Formula & Symmetry & Case & Functional & Formation energy [eV/atom] \\
\hline
NdCd & Pm$\bar{3}$m, No. 221 & - & DFT-r2SCAN & -0.38 \\
CuTiBr$_{6}$ & P$\bar{1}$, No. 2 & - & r2SCAN+rVV10 & -0.92 \\
Ba2ScPaO6 & Fm-3m & - & DFT-PBE & -3.35 \\
Sr$_{2}$PbV$_{2}$O$_{8}$ & R3m, No. 160 & - & DFT-r2SCAN & -2.77 \\
cubic perovskite KSnCl$_{3}$ & - & - & HSEsol & -1.41 \\
CsKSnTe$_{3}$ & Cmcm, No. 63 & - & DFT-PBE & -0.69 \\
Y2Tl3 & Fdd2 & no spin & DFT-r2SCAN & -0.41 \\
Cd3ZnTe2Se2 & Pc & - & DFT-r2SCAN & -0.67 \\
ordered Cd$_{0.5}$Zn$_{0.5}$Cl$_{2}$ & Pmn2$_{1}$, No. 31 & - & r2SCAN+rVV10 & -1.37 \\
Cu$_{2}$Fe$_{3}$O$_{5}$ & C2/m, No. 12 & - & r2SCAN+U & -1.27 \\
Ta3W3B2P4 & Amm2 & no spin & DFT-PBE & -0.61 \\
ordered K$_{0.5}$Na$_{2.5}$NbO$_{4}$ & Pm, No. 6 & - & DFT-r2SCAN & -2.38 \\